| Formula | System | Method | Remark | Result |
|---|---|---|---|---|
| splitting of adsorbed N<sub>2</sub> into 2 adsorbed nitrogen atoms on the molybdenum (110) surface carrying 5.3 CN species per square nanometer | simulation cell of 1.12 nm² in the surface plane | harmonic transition-state theory on RPBE//rev-vdW-DF2 | the layer rearranges into a higher form than its reference, and a lower one may exist; any barrier to entering the layer is left out | log10 of the reactive uptake coefficient at 300 °C, excluding site blocking by the layer -12.0 |
| amorphous SiO2 with 4.1 OH per nm² | reaction O-H* + Ru(EtCp)2 → O-Ru(EtCp)* + EtCpH (Ru(EtCp)2 = bis(ethylcyclopentadienyl)ruthenium) at a full inhibitor layer of benzotriazole (bound by benzotriazole + OH* → C6H4N3* + H2O; 2.1 per nm²), 1.45 nm² cell, gas at 10 Pa | transition-state theory on ωB97M-V//r²SCAN+rVV10 | not checked against measurements; an unconfirmed saddle; one patch of a glass that a learned potential made; the separated products may be too high; the slab has a lower form; with estimated vibrations | log10 of the net turnover frequency in s⁻¹ at 150 °C, neglecting competing reactions -23.0; log10 of the net turnover frequency in s⁻¹ at 250 °C, neglecting competing reactions -19.2; log10 of the net turnover frequency in s⁻¹ at 350 °C, neglecting competing reactions -16.6 |
| otherwise H-covered Si(001)-2×1 | reaction SiH3CH3(g) → SiH2CH3* + H* (dissociative adsorption; SiH2CH3 goes to the Ge atom and H to the Si atom) at the two atoms of one dimer (bare Si and bare Ge), 2.36 nm² cell | transition-state theory on rev-vdW-DF2//r²SCAN+rVV10 | r2SCAN+rVV10 missed its lab check on barriers | log10(k/s⁻¹) from the adsorbed state at 800 °C 10.0; log10(k/s⁻¹) from the adsorbed state at 1000 °C 10.3 |
| Co native oxide surface model: wurtzite CoO(0001), 5.7 OH/nm², all bridging | reaction Ru(tmm)(CO)3 → Ru(tmm)(CO)2* + CO (Ru(tmm)(CO)3 = tricarbonyl(trimethylenemethane)ruthenium) at a full inhibitor layer of acetylacetone (enol) (bound by Hacac + OH* → C5H7O2* + H2O; 2.8 per nm²), less one molecule per cell,, lateral cell area: 1.40 nm² | rev-vdW-DF2//r²SCAN+rVV10 | not checked against measurements; this method nearly closes the oxide's gap | reaction energy with the products still adsorbed, referenced to the separated reactants 0.54 eV; overall energy change of reaction from isolated reactants to isolated products 0.87 eV |